{"formula": "F11 U1 Zr2", "sg": "Ibam, no. 72", "xc": "HSE06", "calculated band gap [eV]": 2.0}